Relaxed structures from a DFT study of OH adsorbed on Mo(321) precovered with 7.2 Br per nm²

They can include metastable forms and reference structures, such as a clean host or a free molecule. Learned potentials proposed many of the starting structures, and made any amorphous part.

A slab (Br8HMo66O), relaxed in rev-vdW-DF2 with the first 30 atoms held:
76
Lattice="9.9571 0 0 -1.9914 11.1768 0 0 0 25" pbc="T T F"
Mo 0 0 6
Mo 7.966 1.863 6
Mo 5.974 3.726 6
Mo 3.983 5.588 6
Mo 1.991 7.451 6
Mo 0 9.314 6
Mo 2.987 0.532 6.841
Mo 0.996 2.395 6.841
Mo 8.961 4.258 6.841
Mo 6.97 6.121 6.841
Mo 4.978 7.983 6.841
Mo 2.987 9.846 6.841
Mo 5.974 1.065 7.683
Mo 3.983 2.927 7.683
Mo 1.991 4.79 7.683
Mo 0 6.653 7.683
Mo 7.966 8.516 7.683
Mo 5.974 10.379 7.683
Mo 8.961 1.597 8.525
Mo 6.97 3.46 8.525
Mo 4.978 5.322 8.525
Mo 2.987 7.185 8.525
Mo 0.996 9.048 8.525
Mo -0.996 10.911 8.525
Mo 3.983 0.266 9.366
Mo 1.991 2.129 9.366
Mo 0 3.992 9.366
Mo 7.966 5.854 9.366
Mo 5.974 7.717 9.366
Mo 3.983 9.58 9.366
Mo 6.989 0.804 10.212
Mo 4.993 2.664 10.244
Mo 3.013 4.516 10.209
Mo 1.013 6.389 10.225
Mo -0.976 8.259 10.202
Mo 6.984 10.131 10.224
Mo 2.014 8.763 11.011
Mo 0.034 1.328 11.081
Mo 8.01 3.165 11.059
Mo 6.016 5.036 11.075
Mo 4.02 6.894 11.053
Mo 0.036 10.638 11.063
Mo 4.974 9.325 11.835
Mo 2.992 1.869 11.913
Mo 1.019 3.718 11.889
Mo -0.981 5.608 11.853
Mo 6.987 7.445 11.892
Mo 3.009 11.163 11.895
Mo 2.012 6.093 12.708
Mo 7.976 9.786 12.699
Mo 7.96 0.468 12.813
Mo 5.98 2.329 12.75
Mo 3.965 4.195 12.811
Mo -0.018 7.935 12.773
Mo 1.028 10.348 13.435
Mo 8.998 3.07 13.488
Mo 7.005 4.774 13.464
Mo 5.005 6.765 13.466
Mo 2.996 8.51 13.467
Mo 1.02 1.032 13.596
Mo -0.042 5.317 14.331
Mo 7.971 7.223 14.344
Mo 5.929 8.984 14.317
Mo 3.957 10.861 14.297
Mo 3.944 1.547 14.385
Mo 1.988 3.524 14.382
Br 8.946 1.26 15.296
Br 5.077 4.953 15.29
Br 0.155 10.914 15.781
O 2.992 2.616 15.906
Br 3.731 8.815 16.03
Br 1.766 5.384 16.216
Br 5.698 1.245 16.359
Br 8.357 5.551 16.409
Br 7.395 8.791 16.404
H 3.481 3.152 16.559

A slab (Br8HMo66O), relaxed in rev-vdW-DF2 with the first 30 atoms held:
76
Lattice="9.9571 0 0 -1.9914 11.1768 0 0 0 25" pbc="T T F"
Mo 0 0 6
Mo 7.966 1.863 6
Mo 5.974 3.726 6
Mo 3.983 5.588 6
Mo 1.991 7.451 6
Mo 0 9.314 6
Mo 2.987 0.532 6.841
Mo 0.996 2.395 6.841
Mo 8.961 4.258 6.841
Mo 6.97 6.121 6.841
Mo 4.978 7.983 6.841
Mo 2.987 9.846 6.841
Mo 5.974 1.065 7.683
Mo 3.983 2.927 7.683
Mo 1.991 4.79 7.683
Mo 0 6.653 7.683
Mo 7.966 8.516 7.683
Mo 5.974 10.379 7.683
Mo 8.961 1.597 8.525
Mo 6.97 3.46 8.525
Mo 4.978 5.322 8.525
Mo 2.987 7.185 8.525
Mo 0.996 9.048 8.525
Mo -0.996 10.911 8.525
Mo 3.983 0.266 9.366
Mo 1.991 2.129 9.366
Mo 0 3.992 9.366
Mo 7.966 5.854 9.366
Mo 5.974 7.717 9.366
Mo 3.983 9.58 9.366
Mo 6.987 0.8 10.232
Mo 4.997 2.659 10.207
Mo 3.007 4.534 10.23
Mo 1.013 6.38 10.206
Mo -0.977 8.259 10.223
Mo 6.991 10.115 10.203
Mo 0.042 1.313 11.047
Mo 7.985 3.179 11.039
Mo 0.042 10.64 11.04
Mo 6.002 5.037 11.08
Mo 4.015 6.905 11.065
Mo 2.038 8.751 11.057
Mo 0.983 3.724 11.849
Mo 4.991 0.007 11.888
Mo 3.022 1.864 11.91
Mo -0.984 5.6 11.906
Mo 6.987 7.452 11.86
Mo 5.01 9.287 11.915
Mo 7.991 0.473 12.708
Mo 3.993 4.188 12.729
Mo 0.029 7.971 12.718
Mo 8.032 9.798 12.744
Mo 5.99 2.35 12.848
Mo 1.966 6.049 12.796
Mo 8.998 2.961 13.446
Mo 0.993 1.113 13.46
Mo 6.998 4.802 13.461
Mo 3.029 8.579 13.477
Mo 1.08 10.382 13.46
Mo 4.952 6.635 13.582
Mo -0.007 5.333 14.299
Mo 7.856 7.194 14.29
Mo 6.027 9.06 14.316
Mo 4.007 10.877 14.345
Mo 3.882 1.591 14.385
Mo 1.917 3.378 14.359
Br 2.903 6.754 15.308
Br 8.05 10.647 15.36
Br 6.226 2.071 15.58
Br 6.213 5.696 15.847
O 3.101 2.801 15.937
Br -0.174 3.368 16.108
Br 1.584 10.714 16.07
Br -0.414 7.054 16.279
Br 4.955 9.668 16.58
H 2.683 2.347 16.694

A slab (Br8HMo66O), relaxed in rev-vdW-DF2 with the first 30 atoms held:
76
Lattice="9.9571 0 0 -1.9914 11.1768 0 0 0 25" pbc="T T F"
Mo 0 0 6
Mo 7.966 1.863 6
Mo 5.974 3.726 6
Mo 3.983 5.588 6
Mo 1.991 7.451 6
Mo 0 9.314 6
Mo 2.987 0.532 6.841
Mo 0.996 2.395 6.841
Mo 8.961 4.258 6.841
Mo 6.97 6.121 6.841
Mo 4.978 7.983 6.841
Mo 2.987 9.846 6.841
Mo 5.974 1.065 7.683
Mo 3.983 2.927 7.683
Mo 1.991 4.79 7.683
Mo 0 6.653 7.683
Mo 7.966 8.516 7.683
Mo 5.974 10.379 7.683
Mo 8.961 1.597 8.525
Mo 6.97 3.46 8.525
Mo 4.978 5.322 8.525
Mo 2.987 7.185 8.525
Mo 0.996 9.048 8.525
Mo -0.996 10.911 8.525
Mo 3.983 0.266 9.366
Mo 1.991 2.129 9.366
Mo 0 3.992 9.366
Mo 7.966 5.854 9.366
Mo 5.974 7.717 9.366
Mo 3.983 9.58 9.366
Mo 6.982 0.805 10.233
Mo 4.998 2.66 10.199
Mo 3.004 4.537 10.226
Mo 1.016 6.387 10.199
Mo -0.977 8.253 10.221
Mo 6.992 10.116 10.198
Mo 2.044 8.757 11.047
Mo 0.033 1.316 11.067
Mo 7.989 3.177 11.075
Mo 6.014 5.027 11.084
Mo 4.019 6.904 11.066
Mo 0.043 10.635 11.065
Mo 1.009 3.733 11.84
Mo 7 7.449 11.826
Mo 5.004 0.018 11.864
Mo 3.012 1.856 11.886
Mo -0.978 5.558 11.93
Mo 5.012 9.291 11.903
Mo 8 0.434 12.72
Mo 3.993 4.178 12.7
Mo 0.031 7.933 12.696
Mo 5.942 2.303 12.829
Mo 1.988 6.06 12.788
Mo 7.996 9.78 12.779
Mo 1.008 1.178 13.479
Mo 6.969 4.884 13.539
Mo 4.974 6.624 13.539
Mo 2.995 8.685 13.482
Mo 1.02 10.351 13.461
Mo 8.989 2.886 13.573
Mo 3.987 1.557 14.346
Mo 1.899 3.425 14.302
Mo 0.033 5.3 14.32
Mo 7.925 7.193 14.281
Mo 6.038 8.962 14.27
Mo 3.941 10.858 14.4
O 7.055 3.044 14.555
Br 2.915 6.854 15.262
Br -0.919 10.507 15.291
H 6.869 2.917 15.507
Br 6.216 5.893 15.943
Br -0.087 3.321 16.174
Br 3.624 3.377 16.235
Br -0.37 6.992 16.306
Br 5.665 10.282 16.398
Br 4.447 0.109 16.503

A slab (Br8HMo66O), relaxed in rev-vdW-DF2 with the first 30 atoms held:
76
Lattice="9.9571 0 0 -1.9914 11.1768 0 0 0 25" pbc="T T F"
Mo 0 0 6
Mo 7.966 1.863 6
Mo 5.974 3.726 6
Mo 3.983 5.588 6
Mo 1.991 7.451 6
Mo 0 9.314 6
Mo 2.987 0.532 6.841
Mo 0.996 2.395 6.841
Mo 8.961 4.258 6.841
Mo 6.97 6.121 6.841
Mo 4.978 7.983 6.841
Mo 2.987 9.846 6.841
Mo 5.974 1.065 7.683
Mo 3.983 2.927 7.683
Mo 1.991 4.79 7.683
Mo 0 6.653 7.683
Mo 7.966 8.516 7.683
Mo 5.974 10.379 7.683
Mo 8.961 1.597 8.525
Mo 6.97 3.46 8.525
Mo 4.978 5.322 8.525
Mo 2.987 7.185 8.525
Mo 0.996 9.048 8.525
Mo -0.996 10.911 8.525
Mo 3.983 0.266 9.366
Mo 1.991 2.129 9.366
Mo 0 3.992 9.366
Mo 7.966 5.854 9.366
Mo 5.974 7.717 9.366
Mo 3.983 9.58 9.366
Mo 6.986 0.8 10.225
Mo 4.992 2.662 10.207
Mo 3.007 4.532 10.236
Mo 1.015 6.375 10.207
Mo -0.976 8.258 10.224
Mo 6.99 10.113 10.201
Mo 0.047 1.311 11.05
Mo 7.984 3.179 11.029
Mo 0.036 10.642 11.038
Mo 6.001 5.037 11.081
Mo 4.017 6.906 11.069
Mo 2.039 8.749 11.056
Mo 4.983 0.014 11.876
Mo 3.025 1.859 11.924
Mo 0.988 3.712 11.858
Mo -0.981 5.594 11.905
Mo 6.993 7.45 11.854
Mo 5.007 9.293 11.914
Mo 8.003 0.482 12.692
Mo 3.99 4.181 12.741
Mo 0.031 7.972 12.715
Mo 5.988 2.348 12.839
Mo 1.969 6.057 12.802
Mo 8.019 9.792 12.752
Mo 8.987 2.94 13.437
Mo 0.998 1.097 13.489
Mo 6.989 4.802 13.456
Mo 3.025 8.578 13.477
Mo 1.086 10.385 13.451
Mo 4.969 6.663 13.58
Mo 1.912 3.361 14.345
Mo -0.016 5.332 14.289
Mo 7.875 7.186 14.282
Mo 6.006 9.086 14.327
Mo 4.015 10.876 14.334
Mo 3.903 1.593 14.418
Br 2.92 6.772 15.308
Br -1.851 10.59 15.421
Br 6.303 2.039 15.566
Br 6.219 5.713 15.847
O 5.046 9.917 15.949
Br -0.286 3.346 16.038
Br 1.742 10.617 16.04
Br -0.396 7.032 16.282
H 5.563 10.515 16.523
Br 3.183 3.041 16.551

A slab (Br8HMo66O), relaxed in rev-vdW-DF2 with the first 30 atoms held:
76
Lattice="9.9571 0 0 -1.9914 11.1768 0 0 0 25" pbc="T T F"
Mo 0 0 6
Mo 7.966 1.863 6
Mo 5.974 3.726 6
Mo 3.983 5.588 6
Mo 1.991 7.451 6
Mo 0 9.314 6
Mo 2.987 0.532 6.841
Mo 0.996 2.395 6.841
Mo 8.961 4.258 6.841
Mo 6.97 6.121 6.841
Mo 4.978 7.983 6.841
Mo 2.987 9.846 6.841
Mo 5.974 1.065 7.683
Mo 3.983 2.927 7.683
Mo 1.991 4.79 7.683
Mo 0 6.653 7.683
Mo 7.966 8.516 7.683
Mo 5.974 10.379 7.683
Mo 8.961 1.597 8.525
Mo 6.97 3.46 8.525
Mo 4.978 5.322 8.525
Mo 2.987 7.185 8.525
Mo 0.996 9.048 8.525
Mo -0.996 10.911 8.525
Mo 3.983 0.266 9.366
Mo 1.991 2.129 9.366
Mo 0 3.992 9.366
Mo 7.966 5.854 9.366
Mo 5.974 7.717 9.366
Mo 3.983 9.58 9.366
Mo 6.991 0.806 10.213
Mo 4.993 2.665 10.246
Mo 3.01 4.513 10.2
Mo 1.012 6.389 10.218
Mo -0.975 8.262 10.199
Mo 6.986 10.128 10.225
Mo 2.017 8.767 11.012
Mo 0.036 1.329 11.083
Mo 8.003 3.171 11.074
Mo 6.012 5.035 11.072
Mo 4.021 6.895 11.05
Mo 0.038 10.638 11.061
Mo -0.98 5.602 11.837
Mo 4.98 9.33 11.834
Mo 2.998 1.867 11.913
Mo 1.025 3.717 11.886
Mo 6.993 7.43 11.904
Mo 3.012 11.161 11.893
Mo 2.019 6.102 12.692
Mo 7.983 9.783 12.699
Mo 7.965 0.465 12.812
Mo 5.985 2.329 12.762
Mo 3.959 4.196 12.807
Mo -0.008 7.935 12.764
Mo 1.028 10.354 13.444
Mo 9.009 3.05 13.485
Mo 6.996 4.765 13.546
Mo 5 6.781 13.459
Mo 2.998 8.517 13.474
Mo 1.03 1.038 13.583
Mo -0.005 5.323 14.284
Mo 7.976 7.215 14.311
Mo 5.941 8.983 14.332
Mo 3.971 10.853 14.298
Mo 3.952 1.547 14.379
Mo 1.998 3.524 14.385
Br 4.9 4.969 15.242
Br 8.964 1.242 15.307
Br 0.175 10.904 15.829
O 3.098 2.691 15.908
Br 3.741 8.809 16.038
Br 8.095 5.228 16.159
Br 1.588 5.285 16.318
Br 5.712 1.221 16.356
Br 7.425 8.674 16.422
H 2.672 2.194 16.632
